Calculated properties

formula; symmetry; functional; remark; ΔE_mix vs. R3c InAlO3 and R3c InGaO3 [meV per atom]
In2AlGaO6; R3; HSE06; doubtful: it includes the strain energy of another functional's geometry; 3.451